First-principles data

With HSE06 on r2SCAN geometries, we obtain for a Ga atom (bonded to 4 O; 2.41 Å from the defect) at interstitial H (charge +1; as a hydroxyl; nearest metals Ga at 2.3 Å, Ga at 2.4 Å, Zn at 2.6 Å, Zn at 2.6 Å and Ga at 2.9 Å) in amorphous InGaZnO4 (remark: such values missed their lab check; a learned potential made the glass) a ⁷¹Ga C_Q of 17.7 MHz.
Calculations on a Ga atom (with a share of the trapped electrons; neighbours O at 1.91, 1.93 and 1.93 Å; nearest metal Zn at 2.54 Å; 1.61 Å from the defect) at an O vacancy (charge 0; the missing O was bonded to 2 Ga and 2 Zn; nearest metals Zn at 1.6 Å, Ga at 1.6 Å, Zn at 2.2 Å, Ga at 2.3 Å and Ga at 3.2 Å) in amorphous GaZnO_x (Ga/Zn = 5/1) with HSE06 on r2SCAN geometries (remark: such values missed their lab check; a learned potential made the glass) yield a ⁷¹Ga C_Q of -22.9 MHz and a η (EFG) of 0.79.
Calculations on a Ga atom (bonded to 5 O; 2.49 Å from the defect) at interstitial H (charge -1; as H on metal; nearest metals Ga at 1.6 Å, Ga at 1.7 Å, Ga at 2.5 Å, Ga at 2.6 Å and Ga at 3.2 Å) in Ga2O3 with an amorphous structure with r²SCAN (remark: such values missed their lab check; a learned potential made the glass; usually not the lowest form at this charge) yield a ⁷¹Ga C_Q of -11.2 MHz and a η (EFG) of 0.48.
Calculations on a Ga atom (bonded to 5 O at 1.86 to 2.00 Å) in amorphous InGaO_x (In/Ga = 2/1) (defect-free, melt-quenched sample 2) with LAK on r2SCAN geometries (remark: such values missed their lab check; a learned potential made the glass) yield a ⁷¹Ga C_Q of 9.0 MHz.
Calculations on a Ga atom (bonded to 4 O; 3.34 Å from the defect) at interstitial H (charge +1; as a hydroxyl; nearest metals Ga at 2.5 Å, Ga at 2.5 Å, Ga at 2.7 Å, Ga at 3.3 Å and Ga at 3.5 Å) in amorphous InGaO_x (In/Ga = 1/2) with HSE06 on r2SCAN geometries (remark: such values missed their lab check; a learned potential made the glass) yield a ⁷¹Ga C_Q of 30.3 MHz.
Calculations on a Ga atom (bonded to 4 O; 2.49 Å from the defect) at interstitial H (charge +1; as a hydroxyl; nearest metals Zn at 2.3 Å, Ga at 2.5 Å, In at 2.7 Å, Zn at 2.8 Å and Ga at 3.0 Å) in amorphous In-Ga-Zn oxide (In:Ga:Zn = 1:2:1) with LAK on r2SCAN geometries (remark: such values missed their lab check; a learned potential made the glass; includes a lasting rearrangement of the glass) yield a ⁷¹Ga C_Q of 19.6 MHz.
Calculations on a Ga atom (bonded to 4 O; 2.42 Å from the defect) at an O vacancy holding two H (charge 0; as two H on metals; the missing O was bonded to 2 In and 1 Ga; nearest metals In at 1.8 Å, Ga at 1.8 Å, In at 2.3 Å, Ga at 3.1 Å and Ga at 3.2 Å) in amorphous InGaZnO_x (In/Ga/Zn molar ratio 1/3/2) with LAK on r2SCAN geometries (remark: such values missed their lab check; a learned potential made the glass) yield a ⁷¹Ga C_Q of 25.9 MHz.
Calculations on a Ga atom (bonded to 4 O at 1.79 to 1.88 Å) in amorphous InGaZnO_x (In/Ga/Zn molar ratio 2/1/1) (defect-free, melt-quenched sample 5) with r²SCAN (remark: such values missed their lab check; a learned potential made the glass) yield a ⁷¹Ga C_Q of -14.5 MHz and a η (EFG) of 0.75.
Calculations on a Ga atom (bonded to 4 O at 1.81 to 1.90 Å) (the higher in coupling of 2 such) in amorphous In-Ga-Zn oxide (In:Ga:Zn = 2:2:1) (defect-free, quenched sample 1) with HSE06 on r2SCAN geometries (remark: such values missed their lab check; a learned potential made the glass) yield a ⁷¹Ga C_Q of 17.5 MHz.
With r²SCAN, we obtain for a Ga atom (bonded to 4 O at 1.85 to 1.88 Å) in amorphous InGaZnO_x (In/Ga/Zn molar ratio 3/1/2) (defect-free, melt-quenched sample 1) (remark: such values missed their lab check; a learned potential made the glass) a ⁷¹Ga C_Q of 13.9 MHz and a η (EFG) of 0.76.
Calculations on a Ga atom (bonded to 4 O at 1.81 to 1.89 Å) (the lower in coupling of 2 such) in amorphous GaZnO_x (Ga/Zn = 1/2) (defect-free, melt-quenched sample 1) with HSE06 on r2SCAN geometries (remark: such values missed their lab check; a learned potential made the glass; the sign means little, as η is near 1) yield a ⁷¹Ga C_Q of 10.4 MHz.
Calculations on a Ga atom (bonded to 4 O at 1.81 to 1.89 Å) in amorphous InGaZnO_x (In/Ga/Zn molar ratio 1/1/2) (defect-free, melt-quenched sample 4) with HSE06 on r2SCAN geometries (remark: such values missed their lab check; a learned potential made the glass) yield a ⁷¹Ga C_Q of 21.2 MHz.
With LAK on r2SCAN geometries, we obtain for a Ga atom (bonded to 4 O; 3.52 Å from the defect) at an O vacancy holding two H (charge +2; as one H on metal and a hydroxyl; the missing O was bonded to 1 In and 2 Ga; nearest metals Ga at 2.0 Å, In at 2.0 Å, Ga at 2.5 Å, Zn at 3.5 Å and Ga at 3.5 Å) in amorphous In-Ga-Zn oxide (In:Ga:Zn = 2:3:1) (remark: such values missed their lab check; a learned potential made the glass) a ⁷¹Ga C_Q of 9.8 MHz.
With LAK on r2SCAN geometries, we obtain for a Ga atom (neighbours O at 1.88, 1.92, 1.93 and 2.32 Å; H at 1.53 Å; nearest metal Ga at 3.08 Å; 1.53 Å from the defect) at an O vacancy holding one H (charge -1; as H on metal; the missing O was bonded to 1 In and 2 Ga; nearest metals Ga at 1.7 Å, In at 1.8 Å, Ga at 2.3 Å, Ga at 3.2 Å and Ga at 3.3 Å) in amorphous InGaZnO_x (In/Ga/Zn molar ratio 1/4/1) (remark: such values missed their lab check; a learned potential made the glass; metals trap two of the electrons, and in HSE06 such forms are almost never as stable as charge +1) a ⁷¹Ga C_Q of -25.6 MHz and a η (EFG) of 0.75.
Calculations on a Ga atom (bonded to 4 O; 2.98 Å from the defect) at an O vacancy holding two H (charge +2; as one H on metal and a hydroxyl; the missing O was bonded to 1 Ga and 3 Zn; nearest metals Ga at 1.8 Å, Zn at 2.1 Å, Zn at 2.3 Å, Zn at 2.8 Å and Zn at 3.3 Å) in amorphous InGaZnO_x (In/Ga/Zn molar ratio 1/3/6) with HSE06 on r2SCAN geometries (remark: such values missed their lab check; a learned potential made the glass; the structure isn't a minimum in HSE06) yield a ⁷¹Ga C_Q of 11.9 MHz.
Calculations on a Ga atom (bonded to 5 O; 2.90 Å from the defect) at interstitial H (charge +1; as a hydroxyl; nearest metals Zn at 2.3 Å, Zn at 2.4 Å, In at 2.7 Å, In at 2.8 Å and Ga at 2.9 Å) in amorphous In-Ga-Zn oxide (In:Ga:Zn = 4:2:3) with r²SCAN (remark: such values missed their lab check; a learned potential made the glass; the structure isn't a minimum in HSE06; includes a lasting rearrangement of the glass) yield a ⁷¹Ga C_Q of 8.7 MHz and a η (EFG) of 0.25.
Calculations on a Ga atom (bonded to 5 O; to 6 O without the defect; 3.56 Å from the defect) at interstitial H (charge -1; as H on metal; nearest metals In at 1.8 Å, In at 2.5 Å, In at 2.9 Å, Zn at 3.3 Å and Zn at 3.5 Å) in amorphous In-Ga-Zn oxide (In:Ga:Zn = 4:1:1) with r²SCAN (remark: such values missed their lab check; a learned potential made the glass; usually not the lowest form at this charge; includes a lasting rearrangement of the glass) yield a ⁷¹Ga C_Q of -18.5 MHz and a η (EFG) of 0.63.
Calculations on a Ga atom (bonded to 5 O at 1.87 to 1.99 Å) in amorphous In-Ga oxide (In:Ga = 1:5) (defect-free, quenched sample 2) with HSE06 on r2SCAN geometries (remark: such values missed their lab check; a learned potential made the glass) yield a ⁷¹Ga C_Q of 17.1 MHz.
With r²SCAN, we obtain for a Ga atom (neighbours O at 1.81, 1.87 and 1.89 Å; H at 1.53 Å; nearest metal Ga at 3.04 Å; 1.53 Å from the defect) at interstitial H (charge -1; as H on metal; nearest metals Ga at 1.5 Å, In at 2.3 Å, Zn at 2.5 Å, Zn at 2.5 Å and Zn at 3.1 Å) in amorphous InGaZnO_x (In/Ga/Zn molar ratio 1/1/4) (remark: such values missed their lab check; a learned potential made the glass; usually not the lowest form at this charge; includes a lasting rearrangement of the glass) a ⁷¹Ga C_Q of -20.5 MHz and a η (EFG) of 0.24.
With HSE06 on r2SCAN geometries, we obtain for a Ga atom (bonded to 4 O; 3.58 Å from the defect) at an O vacancy holding one H (charge +1; as H on metal; the missing O was bonded to 3 In; nearest metals In at 1.8 Å, In at 2.2 Å, In at 2.3 Å, In at 3.2 Å and In at 3.6 Å) in amorphous In-Ga-Zn oxide (In:Ga:Zn = 10:1:1) (remark: such values missed their lab check; a learned potential made the glass; the sign means little, as η is near 1) a ⁷¹Ga C_Q of 13.4 MHz.